{"compound": "Pt6Y2Si", "space_group": "R-3m, rhombohedral", "method": "HSE", "mean density of states in a window of roughly ±0.2 eV centred on EF [states/eV per atom]": 0.253}
{"compound": "NbRh2Al", "system": "(110) film, about 8 Å thick, with Cd for the outermost Al", "method": "HSE", "remark": "doubtful", "mean density of states in a window of roughly ±0.2 eV centred on EF [states/eV per atom]": 0.499}
{"compound": "HfTaC2", "space_group": "P4/nmm", "system": "(110) surface, 6.8 Å film", "method": "r2SCAN+SOC", "mean density of states in a window of roughly ±0.2 eV centred on EF [states/eV per atom]": 0.245}
{"compound": "PtFe8", "space_group": "I4/mmm, tetragonal", "method": "HISS", "mean density of states in a window of roughly ±0.2 eV centred on EF [states/eV per atom]": 0.313, "spin polarization near EF [%]": -43.08, "largest on-site spin moment [μB]": 3.119}
{"compound": "(001) Al2PdPt8 surface", "space_group": "C2/m, monoclinic", "system": "11.9 Å thick layer", "method": "GGA-PBEsol", "mean density of states in a window of roughly ±0.2 eV centred on EF [states/eV per atom]": 0.866}
{"compound": "(010) monoclinic Pt3Si surface", "system": "11.7 Å thick layer", "method": "r²SCAN", "mean density of states in a window of roughly ±0.2 eV centred on EF [states/eV per atom]": 0.459}
{"compound": "LaTi2Rh2", "space_group": "I4/mmm", "method": "TM", "mean density of states in a window of roughly ±0.2 eV centred on EF [states/eV per atom]": 0.954}
{"compound": "(001) NbTa4C4 surface", "space_group": "I4/m, tetragonal", "system": "6.7 Å thick layer", "method": "r2SCAN+SOC", "remark": "doubtful", "mean density of states in a window of roughly ±0.2 eV centred on EF [states/eV per atom]": 0.364}
{"compound": "(100) Au2K2Cs surface", "space_group": "Cmc21, orthorhombic", "system": "5.1 Å thick layer", "method": "HSE12s", "mean density of states in a window of roughly ±0.2 eV centred on EF [states/eV per atom]": 0.610}
{"compound": "(11-20) RhBa2 surface", "space_group": "P-3m1, trigonal", "system": "11.1 Å thick layer", "method": "r²SCAN", "mean density of states in a window of roughly ±0.2 eV centred on EF [states/eV per atom]": 0.916}
{"compound": "(110) Pd4WV surface", "space_group": "P4/mmm, tetragonal", "system": "7.7 Å thick layer", "method": "r2SCAN+SOC", "mean density of states in a window of roughly ±0.2 eV centred on EF [states/eV per atom]": 0.921}
{"compound": "(10-10) La2Mg6Ge3 surface", "space_group": "P-62m, hexagonal", "system": "7.1 Å thick layer", "method": "HSE", "remark": "doubtful", "mean density of states in a window of roughly ±0.2 eV centred on EF [states/eV per atom]": 0.282}